DFT results

compound, case, method, remark, result
a-HfO2 with an OH site density of 6.7 sites/nm², "reaction O-H* + HfCl4 → O-HfCl3* + HCl at a full inhibitor layer of 1-hexyne (bound by BuCCH + OH* → C6H9* + H2O; 5.0 per nm²), less one molecule per cell,, 1.19 nm² cell, gas at 10 Pa", transition-state theory on ωB97M-V//r2SCAN+rVV10, "not checked against measurements; from a constrained structure, not a true saddle; one patch of a glass that a learned potential made; the true top may be higher; with estimated vibrations", Arrhenius activation energy of the reaction from the adsorbed state (250 °C) 0.05 eV; log10 of the rate constant of the reaction from the adsorbed state in s⁻¹ (250 °C) 10.9; log10 of the reaction probability per collision (250 °C) -0.3
methylated amorphous SiO2 with 2.8 × 10¹⁴ Si-CH3/cm² and 1.4 × 10¹⁴ OH/cm² (SiOCH model), "reaction OH* + PhPO3H2 → C6H6O3P* + H2O (PhPO3H2 = phenylphosphonic acid), 1.45 nm² cell, gas at 10 Pa", transition-state theory on r2SCAN+rVV10, this method missed its lab check on sticking probabilities; a higher saddle may lie on the way; one patch of a glass that a learned potential made; the slab may have a lower form, Arrhenius activation energy of the reaction from the adsorbed state (250 °C) 0.96 eV; log10 of the prefactor of the reaction from the adsorbed state in s⁻¹ (250 °C) 12.4; log10 of the rate constant of the reaction from the adsorbed state in s⁻¹ (250 °C) 3.1; log10 of the reverse rate constant in s⁻¹ (250 °C) 7.5; log10 of the reaction probability per collision (250 °C) -3.3
bare TiN(100), "reaction Mo(cht)(CO)3 → C10H7MoO3* + H* (by C-H scission, on the surface's metal atoms; Mo(cht)(CO)3 = tricarbonyl(cycloheptatriene)molybdenum) at a full inhibitor layer of aniline (bound by aniline → C6H6N* + ½ H2; 4.5 per nm²), 1.78 nm² cell, gas at 10 Pa", transition-state theory on r2SCAN+rVV10, "not checked against measurements; from a constrained structure, not a true saddle; other bonds change too; with estimated vibrations", Arrhenius activation energy of the reaction from the adsorbed state (250 °C) 4.37 eV; log10 of the prefactor of the reaction from the adsorbed state in s⁻¹ (250 °C) 10.8; log10 of the rate constant of the reaction from the adsorbed state in s⁻¹ (250 °C) -31.2; log10 of the reaction probability per collision (250 °C) -45.3
Ru(0001) precovered with one monolayer of H in threefold fcc hollows, "reaction MoF6 → MoF5* + F*, 1.01 nm² cell, gas at 10 Pa", transition-state theory on rev-vdW-DF2//r2SCAN+rVV10, this method missed its lab check on sticking probabilities; a structure isn't fully relaxed; another reaction may be faster; the saddle may be that of another motion, "Arrhenius activation energy of the reaction from the adsorbed state (250 °C) 1.71 eV; log10 of the rate constant of the reaction from the adsorbed state in s⁻¹ (250 °C) -3.2; log10 of the forward rate per site in s⁻¹, ignoring the reverse reaction (250 °C) -10.5"
Cu(111) (clean surface), "reaction [C4H9S]* + Ru(EtCp)(NC4H4) → EtCp* + [C4H9S]Ru(NC4H4) (Ru(EtCp)(NC4H4) = (ethylcyclopentadienyl)(pyrrolyl)ruthenium) at a full inhibitor layer of butanethiol (bound by BuSH → C4H9S* + ½ H2; 6.1 per nm²), less one molecule per cell,, 1.48 nm² cell, gas at 10 Pa", transition-state theory on r2SCAN+rVV10, "not checked against measurements; an inhibitor lifts off the surface, over an unknown barrier; an unconfirmed saddle; includes a rearrangement of the surface; the top may be a constrained point on the way into the layer; with estimated vibrations", Arrhenius activation energy of the reaction from the adsorbed state (250 °C) 2.46 eV; log10 of the prefactor of the reaction from the adsorbed state in s⁻¹ (250 °C) 13.6; log10 of the rate constant of the reaction from the adsorbed state in s⁻¹ (250 °C) -10.1; log10 of the reaction probability per collision (250 °C) -25.3
bare W(110), "reaction C4H4N* + H2 → pyrrole + H* at a full inhibitor layer of pyrrole (bound by pyrrole → C4H4N* + ½ H2; 4.7 per nm²), 1.48 nm² cell, gas at 10 Pa", transition-state theory on r2SCAN+rVV10, this method missed its lab check on layers' densities and losses; a barrierless path may exist; a lower path may exist; the saddle may be that of another motion, Arrhenius activation energy of the reaction from the adsorbed state (250 °C) 1.07 eV; log10 of the prefactor of the reaction from the adsorbed state in s⁻¹ (250 °C) 13.8; log10 of the rate constant of the reaction from the adsorbed state in s⁻¹ (250 °C) 3.5; log10 of the reverse rate constant in s⁻¹ (250 °C) -6.1; log10 of the reaction probability per collision (250 °C) -10.1
OH-covered wurtzite CoO(0001) (5.7 bridging OH/nm²) as a model for the native oxide on Co, "reaction Ru(cymene)(chd) → C16H21Ru* + H* (by C-H scission, and then H2O leaves to the gas, taking the surface's OH with it; Ru(cymene)(chd) = (1,3-cyclohexadiene)(p-cymene)ruthenium), 1.40 nm² cell, gas at 10 Pa", transition-state theory on HSE06-D3(BJ)//r2SCAN+rVV10, r2SCAN+rVV10 missed its lab check on sticking probabilities; a lower path may exist; with estimated vibrations, Arrhenius activation energy of the reaction from the adsorbed state (250 °C) 1.26 eV; log10 of the rate constant of the reaction from the adsorbed state in s⁻¹ (250 °C) 0.1; log10 of the reverse rate constant in s⁻¹ (250 °C) 7.8; log10 of the reaction probability per collision (250 °C) -8.8
β-Si3N4(0001) with 6.0 Si-H/nm² and 6.0 NH/nm², "reaction Si-H* + RuCp2 → Si-Ru(C5H5)* + CpH (RuCp2 = bis(cyclopentadienyl)ruthenium), 1.50 nm² cell, gas at 10 Pa", transition-state theory on r2SCAN+rVV10, this method missed its lab check on sticking probabilities; a lower path may exist, Arrhenius activation energy of the reaction from the adsorbed state (250 °C) 2.56 eV; log10 of the prefactor of the reaction from the adsorbed state in s⁻¹ (250 °C) 12.6; log10 of the rate constant of the reaction from the adsorbed state in s⁻¹ (250 °C) -12.1; log10 of the reverse rate constant in s⁻¹ (250 °C) 8.6; log10 of the reaction probability per collision (250 °C) -23.7